Computed values

[r2SCAN meta-GGA] InGaZnO4 (amorphous, low density, 5.53 g/cm³), Zn atom (bonded to 4 O; 2.48 Å from the defect) at interstitial H (charge -1; as a hydroxyl; nearest metals Ga at 2.4 Å, Zn at 2.5 Å, Zn at 2.5 Å, Zn at 2.9 Å and Ga at 3.1 Å) (remark: such values missed their lab check; a learned potential made the glass; it may ionize in a larger cell; metals trap two of the electrons, and in HSE06 such forms are almost never as stable as charge +1; includes a lasting rearrangement of the glass): ⁶⁷Zn NMR quadrupolar coupling parameter C_Q = -23.3 MHz, asymmetry parameter η of the electric field gradient tensor = 0.38